Compound	Symmetry	Theory	Colour CIELAB (L*)	Colour CIELAB (a*)	Colour CIELAB (b*)	Colour CIELAB (C*)
BaPdRuO6	P312	r2SCAN	58	4	1	5
Ni2ZnSn	Fm-3m	r2SCAN	71	-9	1	10
Ti2CoGa2	I41/amd	r2SCAN	78	2	1	2
Y2Co3Ga	P63/mmc	r2SCAN	79	4	0.00	4
Sr2Al7Sn	P-4m2	r2SCAN	83	1	-4	4
MgAg4Zn2Ga2	C2/m	r2SCAN	90	1	-2	2
BaPd3P2	C2/m	r2SCAN	75	1	13	13
PrRhSi2	Cmcm	r2SCAN	73	-3	5	5
Pd2In3	P-3m1	r2SCAN	81	0.00	4	4
MgHfAu4	C2/m	r2SCAN	75	-1	4	4
SrNi4In6	I-42m	r2SCAN	80	0.00	-1	1
Zr6GaSn2	P-62m	r2SCAN	72	13	0.00	13
LaZn2Sn2	I4/mmm	r2SCAN	83	1	3	3
Ca2Ir3Sn	R-3m	r2SCAN	86	0.00	10	10
Sr2MgIn4Al3	P-4m2	r2SCAN	82	2	-2	3
Y3RuIn	Fmmm	r2SCAN	77	0.00	2	2